Task: estimate the r²SCAN+rVV10 on rescaled PBEsol geometries result for the Al impurity on the (100) surface of Cu (space group Fm-3m) ((9 -1 1) vicinal without reconstruction, 11.4 Å wide terraces separated by steps running along [011], Al–Al spacing 7.6 Å parallel to the steps) (remark: not checked against measurements; the binding is too near zero to tell its sign).
Answer: terrace-to-step segregation energy (lowest-energy site on each, positive for enrichment at steps) 0.02 eV, change in step energy per unit length on moving Al from the terrace to the step -2 meV/Å, log₁₀ of the step/terrace Boltzmann population ratio per site at 25 °C (lowest-energy site of each, dilute limit) 0.3, log₁₀ of the step/terrace Boltzmann population ratio per site at 200 °C (lowest-energy site of each, dilute limit) 0.2 and log₁₀ of the step/terrace Boltzmann population ratio per site at 400 °C (lowest-energy site of each, dilute limit) 0.1

Task: estimate the r²SCAN+rVV10 on rescaled PBEsol geometries result for adsorbed atomic Cl on the (0001) surface of Ru (space group P63/mmc) (unreconstructed, with the B step (close-packed, with a triangular microfacet), on the vicinal (01-19) surface with terraces 10.5 Å wide on average, between A and B steps in turn, one Cl per 8.1 Å of step) (remark: not checked against measurements).
Answer: terrace-to-step segregation energy (lowest-energy site on each, positive for enrichment at steps) 0.23 eV, change in step energy per unit length on moving Cl from the terrace to the step -28 meV/Å, log₁₀ of the step/terrace Boltzmann population ratio per site at 25 °C (lowest-energy site of each, dilute limit) 3.8, log₁₀ of the step/terrace Boltzmann population ratio per site at 200 °C (lowest-energy site of each, dilute limit) 2.4 and log₁₀ of the step/terrace Boltzmann population ratio per site at 400 °C (lowest-energy site of each, dilute limit) 1.7